Compound & Space group & Theory & Theoretical band gap by G0W0, before the exciton [eV] \\
\hline
cubic perovskite calcium titanate & - & G₀W₀@r2SCAN, before the exciton & 3.74 \\
As$_{2}$Cl$_{5}$ & P-1, #2 & G₀W₀@r2SCAN, before the exciton & 4.17 \\
Ti$_{4}$Hg$_{3}$SrO$_{12}$ & R3, #146 & G₀W₀@r2SCAN, before the exciton & 2.81 \\
Au$_{3}$Rb$_{4}$Br & Im-3m, #229 & G₀W₀@r2SCAN, before the exciton & 2.93 \\
zinc-blende boron phosphide & F-43m, #216 & G₀W₀@r2SCAN, before the exciton & 2.15 \\
Cs$_{3}$Rb$_{5}$S$_{4}$H$_{4}$I$_{4}$ & R3m, #160 & G₀W₀@r2SCAN, before the exciton & 6.06 \\
Ga$_{4}$Au$_{3}$NaS$_{8}$ & Pbam, #55 & G₀W₀@r2SCAN, before the exciton & 3.18 \\
Tc2ZnO8 & P-3 & G₀W₀@r2SCAN, before the exciton & 5.42 \\
MgK$_{2}$H$_{4}$ & I4/mmm, #139 & G₀W₀@r2SCAN, before the exciton & 6.06 \\
GeTe2Se2S6O18F6 & P-1 & G₀W₀@r2SCAN, before the exciton & 3.73 \\
(Se4)(SO3F)2 & P-1 & G₀W₀@r2SCAN, before the exciton & 2.81 \\
Si$_{3}$O$_{6}$I & C2/m, #12 & G₀W₀@r2SCAN, before the exciton & 4.51 \\
C$_{12}$H$_{11}$BNF$_{3}$ & P1, #1 & G₀W₀@r2SCAN, before the exciton & 4.18 \\
YLu$_{3}$O$_{6}$ & Ia-3, #206 & G₀W₀@r2SCAN, before the exciton & 6.05 \\
As$_{10}$S$_{12}$O$_{12}$ & R-3m, #166 & G₀W₀@r2SCAN, before the exciton & 4.03 \\
Rb3Au2Br & I4/mmm & G₀W₀@r2SCAN, before the exciton & 4.86 \\